SnIn<sub>2</sub>SrO<sub>6</sub> (R-3); MACE-MPA-0 (machine-learned potential); elastic stiffness c44 26.64 GPa; polycrystalline Poisson's ratio ν (Hill average) 0.285; longitudinal wave velocity of the polycrystalline aggregate 5.127 km s⁻¹; v<sub>t</sub> (polycrystal) 2.810 km s⁻¹; θ<sub>D</sub> from elastic constants 369.2 K